wurtzite AlN (space group P63mc), C on N's site next to Hf on Al's site, charge -1, spin 1/2, about Cs symmetry, nucleus: Al with 4 N at 1.85 to 1.90 Å, 5.32 Å from the atom with the most spin, mean of 2 alike by DD-PBE0 on HSE06 geometries (remark: the sign means little, as η is near 1) => quadrupole coupling constant C$_{Q}$(²⁷Al) 3.01 MHz
θ-Al2O3 (space group C2/m), N on O's site next to N on O's site, charge -1, spin 1/2, on the O site with 3 Al at a mean 1.79 Å and the O site with 3 Al at a mean 1.79 Å, about C2h symmetry, nucleus: Al with 1 N at 1.85 Å and 5 O at 1.90 to 2.05 Å, 1.85 Å from the atom with the most spin, mean of 2 alike by DD-PBE0 on HSE06 geometries (remark: this charge is never the stable one) => quadrupole coupling constant C$_{Q}$(²⁷Al) -11.5 MHz, Voronoi spin population of the atom 0.001 electrons